In the lab, GeS2 (phase not stated) shows a band gap of 3.4 eV. Calculations on germanium disulfide (GeS2) (space group No. 137) with HSE06 yield a theoretical VBM–CBM gap of 2.25 eV.